Compound, Symmetry, Method, Remark, net spin moment [Bohr magnetons per atom]
orthorhombic Ag₂SnSeS₂, Cmc2₁, r2SCAN+rVV10, -, 0.00
monoclinic Sr₂CdWO₆, P2₁/c, r2SCAN meta-GGA, -, 0.00
monoclinic HfZr₃O, C2/m, r2SCAN meta-GGA, -, 0.00
ZnSe, P6222, HSE06+D3, -, 0.00
tetragonal LiTlS, P4/nmm, r2SCAN+rVV10, -, 0.00
triclinic ordered GeSe₀.₇₅S₀.₂₅, P1̄, r2SCAN+D4, -, 0.00
tetragonal OsGa₃, P4₂/mnm, r2SCAN meta-GGA, -, 0.00
orthorhombic K₂Zr₂O₅, Pnna, r2SCAN meta-GGA, -, 0.00
orthorhombic Sr₂BeO₃, Cmce, r2SCAN meta-GGA, -, 0.00
CaMg4Ir, Pmma, DFT (PBEsol), -, 0.00
orthorhombic Tm₅Zn₂Te₂, Cmce, r2SCAN+rVV10, 4f moments left out; the magnetic order is undecided, 0.09
monoclinic CuP₂O₆, C2/c, r2SCAN meta-GGA, the magnetic order is undecided, 0.00
orthorhombic GdFeB₄, Pbam, r2SCAN meta-GGA, -, 0.91
monoclinic YSb₃Te₆, P2₁/m, r2SCAN+D4, -, 0.00
tetragonal B₂CS, I4̄2d, r2SCAN meta-GGA, -, 0.00
orthorhombic MgIr₂, Cmcm, r2SCAN+rVV10, -, 0.00
Cd2OTe, I-42d, r2SCAN meta-GGA, -, 0.00
orthorhombic Zr₃TaN₂, Cmcm, r2SCAN meta-GGA, -, 0.00
rhombohedral Sc₃NCl₃, R3̄, r2SCAN+rVV10, -, 0.00
orthorhombic CsCuScS₃, Cmcm, r2SCAN+rVV10, the magnetic order is undecided, 0.00
tetragonal BaZnBiAs, I4/mmm, r2SCAN+rVV10, -, 0.00
hexagonal K₃HoSi₂O₇, P6₃/mcm, PBE0, 4f moments left out, 0.00
tetragonal ordered Mg₀.₅Zn₀.₅S, P4̄m2, r2SCAN+rVV10, -, 0.00
hexagonal Cr₃AlC₂, P6₃/mmc, r2SCAN meta-GGA, the magnetic order is undecided, 0.39